DFT results

optB88-vdW predicts that a substitutional Ga impurity at the Sn site (site 2 of 2) in Sn$_{2}$MoNbS$_{8}$ [Pmm2] (substitution level 1/4) has a N(E) within ~0.4 eV of E$_{F}$ of 0.570 states/eV per atom.

HSE12 gives dinickel boride (Ni$_{2}$B) [I4/mcm] a N(E) within ~0.4 eV of E$_{F}$ of 0.341 states/eV per atom.

DFT-HSE06 gives a neutral missing Mn atom (next to 6 Mn, 4 Ta and 4 V) in Mn$_{3}$V$_{2}$Ta [P4/mmm] (24 atoms per supercell) a N(E) within ~0.4 eV of E$_{F}$ of 0.250 states/eV per atom.

HSE06+D3(BJ) gives 3R-NbSe2 [R3m] a N(E) within ~0.4 eV of E$_{F}$ of 0.600 states/eV per atom.

GAM gives Rh$_{3}$Cr [Pm-3m] a N(E) within ~0.4 eV of E$_{F}$ of 1.099 states/eV per atom, a spin polarization around the Fermi energy of 27.04 % and a highest spin magnetic moment among all atomic sites of 2.426 μB.

DFT-r2SCAN predicts that a neutral missing Ni atom (next to 4 Co and 8 Ni) in Ni$_{6}$CoSb [P4/mmm] (32 atoms per supercell) has a N(E) within ~0.4 eV of E$_{F}$ of 0.887 states/eV per atom, a spin polarization around the Fermi energy of -59.54 %, a net spin magnetisation per cell of 18.67 μB and a highest spin magnetic moment among all atomic sites of 2.099 μB.

DFT-PBEsol predicts that a substitutional Sb impurity at the Sn site in SnNi$_{3}$ [P6$_{3}$/mmc] (substitution level 1/6) has a N(E) within ~0.4 eV of E$_{F}$ of 0.806 states/eV per atom.

DFT-r2SCAN predicts that a neutral Zn vacancy in Sr2RuZnO6 [I4/m] (40-atom cell) has a N(E) within ~0.4 eV of E$_{F}$ of 0.324 states/eV per atom, a spin polarization around the Fermi energy of 90.74 %, a net spin magnetisation per cell of 6 μB and a highest spin magnetic moment among all atomic sites of 0.983 μB.

optPBE-vdW gives Sb substituting for Ge (next to 2 Ge and 2 Sn) in Sn3Ge5 [P-4m2] (1 in 20) a N(E) within ~0.4 eV of E$_{F}$ of 0.137 states/eV per atom.

BLYP gives a neutral Sb-on-Hf antisite (3-fold site) in Hf$_{3}$C$_{2}$Sb [P6$_{3}$/mmc] (48 atoms per supercell) a N(E) within ~0.4 eV of E$_{F}$ of 0.353 states/eV per atom.

GFN1-xTB (tight binding) predicts that a substitutional Ga impurity at the Si site (site 4 of 8) in Si$_{8}$CGe$_{7}$ [Pm] (6.25% Ga doping) has a N(E) within ~0.4 eV of E$_{F}$ of 0.252 states/eV per atom.

DFT-PBEsol predicts that Pt$_{7}$ZnSc$_{4}$ [P1] (small pair separation) has a N(E) within ~0.4 eV of E$_{F}$ of 0.362 states/eV per atom.